First-principles data

TaPd5 [Cmmm] (+2.4% biaxial strain in the (010) plane) was studied in PBEsol, where its volume equals 15.1 Å³/atom.

Within r²SCAN, cubic perovskite CsYbCl3 [Pm-3m, #221] (uniaxial [110] strain of +0.8%) (remark: without LO-TO splitting) is found to have a highest phonon wavenumber at q = 0 (without LO–TO splitting) of 237 cm^-1.

Within SevenNet-l3i5 (machine-learned potential), Li2SnGeSe2S2 [Cm] (remark: doubtful: the cell and its end members may not have kept one structure) is found to have a mixing enthalpy with respect to Cm Li2SnGeS4 and Cm Li2SnGeSe4 of 0.259 meV atom⁻¹.

Ag1 Cd1 Ga1 Hg1 Te4 [I-4, #82] was studied in PET-OMAD-S (machine-learned potential), where its volume equals 32.2 Å³/atom.

Within rVV10, selenium [C2/m, #12] (under 2 GPa) is found to have a N(E) within ~0.2 eV of EF of 0.576 states/eV per atom and a Fermi velocity averaged over the Fermi surface of 6.339 10⁵ m/s.

AlGaNAs [Pmc21] was studied in PBEsol, where its N(E) within ~0.4 eV of EF equals 0.036 states/eV per atom, its G_Hill equals 58.94 GPa, its Hill Young's modulus EH equals 150.7 GPa, its highest zone-center phonon frequency of the computed cell equals 550.7 cm^-1, its Hill-averaged Poisson ratio equals 0.279 and its empirical-model Hv equals 8.900 GPa.

Au2 In1 Mg3 [P4/mmm, #123] was studied in PBEsol, where its calculated bandgap energy equals 0.00 eV.

1T-hafnium diselenide [P-3m1, #164] (under +3% shear between [1-100] and [0001]) was studied in r²SCAN+D3(BJ), where its energy relative to the unstrained structure equals 0.700 meV atom⁻¹ and its tangential stress equals 0.283 GPa.

Mo1 Si2 Ta3 [Fmm2, #42] was studied in PBEsol, where its lowest optical-branch frequency at the BZ center (negative for an imaginary mode) equals 116.0 cm^-1, its electron-phonon coupling strength λ equals 0.629 and its mean free path le of conduction electrons at 300 K equals 2.683 nm.

Within r²SCAN+SOC, Ac1 Ag2 La1 Se4 [P2/m, #10] is found to have a volume of 26.9 Å³/atom.

Ga1 In1 Se4 Sr1 [I222, #23] was studied in r²SCAN+D4, where its heat of formation equals -1.19 eV atom⁻¹.

Rb2TaSCl5 [I4mm] was studied in PET-OMAD-S (machine-learned potential), where its bulk modulus K equals 13 GPa.

ordered Mn2FeSi0.5Ge2.5 [Immm, #71] was studied in SevenNet-0 (machine-learned potential), where its bulk modulus K equals 134 GPa.

Within PET-OMat-S (machine-learned potential), InAl3Sb3As [R3m] is found to have a volume of 29.9 Å³/atom.

Within PET-OMAD-S (machine-learned potential), Ag2 Ba1 Se2 [I4/mmm, #139] is found to have a volume of 23.9 Å³/atom.

Within HSE06, As5 Ga5 In1 Sb1 [P3m1, #156] is found to have a heat of formation of -0.37 eV atom⁻¹.